DFT results

[r2SCAN meta-GGA] alpha-Ge, substitutional tin dopant complexed with a substitutional carbon dopant, at the measured lattice, charge 0, atom: Sn with 1 C at 2.27 Å and 3 Ge at 2.62 Å, part of the defect: ground-state q_Bader(Sn) = 0.61 e